DFT results

With SOGGA, we obtain for a two-dimensional crystal of HfNAt an electron affinity of 3.92 eV. With DFT-LDA, we obtain for a two-dimensional crystal of monoclinic Sb₆S₄Te₅ (Cm) (1-layer) (remark: doubtful) an electron affinity of 4.59 eV. Calculations on the (101) surface of Li4SSe (P4/mmm) (6.7 Å film) with DFT-LDA yield an electron affinity of 1.59 eV. With r2SCAN+D3(BJ), we obtain for a two-dimensional crystal of monoclinic NpSeO₅ (P2₁/m) (1-layer) an electron affinity of 5.79 eV. With vdW-DF, we obtain for the (11-20) surface of AlB3P2As2 (P3m1) (8.4 Å film) an electron affinity of 4.46 eV. Calculations on the (1 1 0) surface of orthorhombic SrGaP (Pnma) (film thickness 7.7 Å) with HSE yield an electron affinity of 2.91 eV. With PBEsol+D3, we obtain for the (112̄0) surface of rhombohedral In₃Ga₂P₄Sb (R3m) (film thickness 4.1 Å) an electron affinity of 3.64 eV. With DFT-LDA, we obtain for the (100) surface of SrAgTeF (P4/nmm) (6.4 Å film) an electron affinity of 2.64 eV. Calculations on a two-dimensional crystal of monoclinic Ca₂HgBr₆ (C2/m) (1-layer) with DFT-LDA yield an electron affinity of 5.13 eV. Calculations on the (110) surface of SnTe2 (Pa-3) (5.3 Å film) with vdW-DF3-opt2 yield an electron affinity of 4.09 eV. Calculations on the (1 0 0) surface of orthorhombic Cu₂SiSSe₂ (Cmc2₁) (film thickness 5.7 Å) with DFT-LDA yield an electron affinity of 3.79 eV. With HSE12s, we obtain for the (1 1 0) surface of tetragonal Cs₅HF₄ (I4/m) (film thickness 20.1 Å) an electron affinity of 0.53 eV. Calculations on the (0 1 0) surface of orthorhombic CsKC₂ (Pnma) (film thickness 11.7 Å) with SG4 yield an electron affinity of 0.74 eV. With HSE, we obtain for a thin (001)-oriented layer of Ba₂CoN₂ (~13 Å thick, indexed on the ordered crystal's axes, outermost N replaced by P) (remark: doubtful) an electron affinity of 1.01 eV. Calculations on the (1 1 0) surface of tetragonal Al₂SbBi (I4̄2d) (film thickness 8.8 Å) with TASK yield an electron affinity of 3.53 eV. Calculations on a neutral Te vacancy (VTe) (site 7 of 9) in a sheet of Bi₃InSb₂Te₉ (30-atom host supercell) with HSE yield an electron affinity of 4.39 eV. Calculations on the (112̄0) surface of rhombohedral La₂CoAlO₆ (R3̄) (film thickness 5.4 Å) with r²SCAN yield an electron affinity of 4.68 eV. Calculations on the (010) surface of K2AuCoO4 (Amm2) (11.1 Å film) with HSE yield an electron affinity of 1.85 eV. Calculations on the (1 0 0) surface of tetragonal Pb₅Se₂Te₃ (I4/mmm) (film thickness 4.5 Å) with HSE12 yield an electron affinity of 3.21 eV. With r2SCAN+D3(BJ)-ATM+SOC, we obtain for a sheet of Hf2ZrSnS8 (C2/m) (2 layers) an electron affinity of 5.56 eV. Calculations on the (010) surface of Ca2PF (Pmmn) (10.6 Å film) with PBEsol+D3(BJ) yield an electron affinity of 2.19 eV. With HSEsol, we obtain for the (112̄0) surface of rhombohedral Pb₃SnO₆ (R3̄) (film thickness 5.9 Å) an electron affinity of 3.40 eV. Calculations on the (1 0 0) surface of tetragonal BeCd₃S₄ (I4̄2m) (film thickness 14.0 Å) with r2SCAN+rVV10 yield an electron affinity of 5.36 eV. With BEEF-vdW, we obtain for the (0 1 0) surface of monoclinic dipotassium ditungstate (P2₁/c) (film thickness 6.9 Å) an electron affinity of 3.12 eV. Calculations on a two-dimensional crystal of monoclinic HfSSe (C2/m) (2 layers thick) with HSE06+D3(BJ) yield an electron affinity of 4.98 eV. Calculations on a two-dimensional crystal of orthorhombic astatine (Cmce) (2 layers thick) with r2SCAN+D3(BJ) yield an electron affinity of 5.00 eV. Calculations on the (112̄0) surface of rhombohedral HgBiAs (R3m) (film thickness 8.0 Å) with GGA-PBEsol yield an electron affinity of 3.89 eV. With PBEsol+D3(BJ), we obtain for the (0 1 0) surface of orthorhombic CdHg₂S₂Se (Cmc2₁) (film thickness 7.3 Å) an electron affinity of 4.28 eV. Calculations on a sheet of Sb2STe2 with GGA-PBEsol (remark: doubtful) yield an electron affinity of 4.57 eV. Calculations on the (112̄0) surface of trigonal BaBePH (P3m1) (film thickness 13.9 Å) with r²SCAN yield an electron affinity of 2.05 eV. Calculations on the (112̄0) surface of rhombohedral Mg₂Cd₂Se₃Te (R3m) (film thickness 8.7 Å) with HSE yield an electron affinity of 3.60 eV. With r²SCAN, we obtain for the (112̄0) surface of rhombohedral SrNiF₆ (R3̄m) (film thickness 7.1 Å) an electron affinity of 7.29 eV.